DFT results

Q: What does r²SCAN give for MgPbSSe (space group P2/m, #10)?
A: The energy of formation is -1.05 eV/atom.